Calculated properties

Ta2MnRu3 [P4/mmm] was studied in mBEEF (remark: doubtful: it includes the strain energy of another functional's geometry), where its enthalpy of formation equals -0.41 eV/atom.
Within LDA, YZnGa [Imm2, orthorhombic] (remark: doubtful: it includes the strain energy of another functional's geometry) is found to have an enthalpy of formation of -0.60 eV/atom.
Within HSE06, Ca₂Ni₂Cu [Immm, orthorhombic] is found to have an enthalpy of formation of -0.09 eV/atom.
Within LDA, YCo₂In [P6₃/mmc, hexagonal] (remark: doubtful: it includes the strain energy of another functional's geometry) is found to have an enthalpy of formation of -0.09 eV/atom.
Pd₃Sn₇ [Im-3m, cubic] was studied in mBEEF, where its enthalpy of formation equals -0.31 eV/atom.
Within r2SCAN, Sc₆AsP₄Bi [C2/m, monoclinic] is found to have an enthalpy of formation of -1.49 eV/atom.
InGa₃AsSb₃ [Amm2, orthorhombic] was studied in r2SCAN, where its enthalpy of formation equals -0.26 eV/atom.
In₃B₃N₄P₂ [P3m1, trigonal] was studied in rev-vdW-DF2, where its enthalpy of formation equals 0.08 eV/atom.
SrCu₂GeO₄ [I-42m, tetragonal] was studied in RPA@r2SCAN (remark: doubtful: it includes the strain energy of another functional's geometry), where its enthalpy of formation equals -1.70 eV/atom.
GdGaO3 [Pm-3m] was studied in r2SCAN, where its enthalpy of formation equals -2.78 eV/atom.
Within PBEsol, Mg₂NiO₃ [P-3m1, trigonal] is found to have an enthalpy of formation of -2.09 eV/atom.
Sr₂Fe₄GeP₃ [Amm2, orthorhombic] was studied in MACE-MPA-0 (machine-learned potential), where its enthalpy of formation equals -0.68 eV/atom.